Calculated properties

[HSE12s] La2Fe17 (space group No. 166): theoretical bandgap energy = 0.0 eV